{"compound": "HfZr2AlN", "space_group": "Cmcm", "method": "PBEsol", "density of states N(E) averaged over approximately E_F ± 0.4 eV [states/eV per atom]": 0.579}
{"compound": "CaCuAuSn2", "space_group": "P2/m", "system": "superlattice with 1/1 periodicity", "method": "PBEsol", "density of states N(E) averaged over approximately E_F ± 0.4 eV [states/eV per atom]": 0.375, "polycrystalline shear modulus in the Voigt-Reuss-Hill approximation [GPa]": 23.37, "isotropic Young's modulus in the Voigt–Reuss–Hill (VRH) scheme [GPa]": 63.12, "polycrystalline Poisson's ratio ν (Hill average)": 0.350, "v_L (polycrystal) [km s⁻¹]": 3.566, "polycrystalline transverse sound velocity [km s⁻¹]": 1.712}